{"compound": "SeTeZn2", "space_group": "P3m1, #156", "method": "DFT-r2SCAN", "remark": "signs depend on the cell's orientation", "second-harmonic generation coefficient d33 [pm/V]": -47.7, "second-harmonic generation coefficient d31 [pm/V]": 11.0, "second-harmonic generation coefficient d22 [pm/V]": -10.3}
{"compound": "Ga3AsSe3", "space_group": "Cm", "method": "DFT-r2SCAN", "remark": "signs depend on the cell's orientation", "second-harmonic generation coefficient d32 [pm/V]": -52.8, "second-harmonic generation coefficient d11 [pm/V]": 41.5, "second-harmonic generation coefficient d13 [pm/V]": -35.2, "second-harmonic generation coefficient d31 [pm/V]": 17.5, "second-harmonic generation coefficient d12 [pm/V]": -16.4, "second-harmonic generation coefficient d33 [pm/V]": 9.83}
{"compound": "Hg2P4SiSn", "space_group": "I-4, #82", "method": "DFT-r2SCAN", "remark": "signs depend on the cell's orientation", "second-harmonic generation coefficient d14 [pm/V]": 196, "second-harmonic generation coefficient d31 [pm/V]": -42.0}
{"compound": "AlMgNO", "space_group": "Pca21, #29", "method": "DFT-r2SCAN", "remark": "signs depend on the cell's orientation", "second-harmonic generation coefficient d33 [pm/V]": 2.94, "second-harmonic generation coefficient d32 [pm/V]": -0.53, "second-harmonic generation coefficient d31 [pm/V]": -0.28}
{"compound": "GeHgSe4Sr", "space_group": "Ama2, #40", "method": "DFT-r2SCAN", "remark": "signs depend on the cell's orientation", "second-harmonic generation coefficient d32 [pm/V]": -28.2, "second-harmonic generation coefficient d31 [pm/V]": 15.7, "second-harmonic generation coefficient d33 [pm/V]": 14.1}
{"compound": "LiN3Si2", "space_group": "Cmc21, #36", "method": "DFT-r2SCAN", "remark": "signs depend on the cell's orientation", "second-harmonic generation coefficient d31 [pm/V]": 1.36, "second-harmonic generation coefficient d32 [pm/V]": 0.56, "second-harmonic generation coefficient d33 [pm/V]": -0.30}
{"compound": "orthorhombic beryllium silicon nitride", "method": "DFT-r2SCAN", "remark": "signs depend on the cell's orientation", "second-harmonic generation coefficient d31 [pm/V]": -1.09, "second-harmonic generation coefficient d32 [pm/V]": -1.02, "second-harmonic generation coefficient d33 [pm/V]": -0.44}
{"compound": "AgCu2TaSe4", "space_group": "P-42m", "method": "DFT-r2SCAN", "remark": "signs depend on the cell's orientation", "second-harmonic generation coefficient d14 [pm/V]": -6.01}
{"compound": "HgP2", "space_group": "Pna21, #33", "method": "DFT-r2SCAN", "remark": "signs depend on the cell's orientation", "second-harmonic generation coefficient d33 [pm/V]": -40.3, "second-harmonic generation coefficient d31 [pm/V]": 30.9, "second-harmonic generation coefficient d32 [pm/V]": -4.70}
{"compound": "AgAuBaF6", "space_group": "C2, #5", "method": "DFT-r2SCAN", "remark": "signs depend on the cell's orientation", "second-harmonic generation coefficient d16 [pm/V]": -7.31, "second-harmonic generation coefficient d22 [pm/V]": 4.54, "second-harmonic generation coefficient d23 [pm/V]": 1.60, "second-harmonic generation coefficient d14 [pm/V]": -0.48}
{"compound": "BaGe4O9 (barium tetragermanate)", "space_group": "P321, #150", "method": "DFT-r2SCAN", "remark": "signs depend on the cell's orientation", "second-harmonic generation coefficient d11 [pm/V]": -0.29}
{"compound": "sulvanite (Cu3S4V)", "method": "DFT-r2SCAN", "remark": "signs depend on the cell's orientation", "second-harmonic generation coefficient d14 [pm/V]": -3.74}